DFT results

At the r2SCAN level, tetragonal B2NiPt in I-4m2 (at 4.5 GPa) shows a cell parameter a of 3.612 Å, a c of 7.401 Å, a crystal density of 9.473 g cm⁻³, a mean distance to the closest neighbouring atom of 1.874 Å and a mean bond length between the Ni site and its 4 nearest neighbours of 2.070 Å. At the r²SCAN+D3(BJ) level, HfSe in P4/nmm shows a cell parameter a of 3.548 Å, a c of 6.206 Å, a crystal density of 10.95 g cm⁻³, a mean distance to the closest neighbouring atom of 2.709 Å and a mean nearest-neighbour (NN) distance of selenium for a coordination number of 5 of 2.758 Å.